Calculated properties

CCSD(T)//ωB97X-D3(BJ) predicts that the gas-phase dissociative ionization e⁻ + AlMe2(NEtMe) → AlMe2⁺ + NEtMe + 2 e⁻ (remark: not checked against measurements) has a 0 K thermochemical limit for the reaction of 10.30 eV.
transition-state theory on r2SCAN+rVV10 gives H2O adsorbed on a full inhibitor layer of ethanol (bound by EtOH → C2H5O* + ½ H2; 5.7 per nm²) on bare Ru(0001) (1.57 nm² cell) (remark: this method missed its lab check on layers' densities and losses; includes a rearrangement of the surface) an Arrhenius desorption activation energy of the intact molecule at 250 °C of 0.54 eV, a log10 of the desorption prefactor of the molecularly adsorbed species in s⁻¹ at 250 °C of 16.9, a 150 °C rate constant for desorption as the intact molecule, as log10(k/s⁻¹) of 10.4, a 250 °C rate constant for desorption as the intact molecule, as log10(k/s⁻¹) of 11.7, a 350 °C rate constant for desorption as the intact molecule, as log10(k/s⁻¹) of 12.5 and a 450 °C rate constant for desorption as the intact molecule, as log10(k/s⁻¹) of 13.1.